Simulation summary

r2SCAN run on In3Ga2AlP6 [P-4m2] finished: volume = 23 Å³ per atom
r2SCAN run on RuAl₄ [P6̄m2] finished: phonon-limited resistivity at 300 K = 7 μΩ cm
PBEsol run on Rb₂Na₂SeTe [P4mm] finished: formation energy = -1.0 eV per atom
WC run on Ca₄Co [Pm3̄m] finished: density of states within about 0.4 eV of the Fermi level = 1.040 states/eV per atom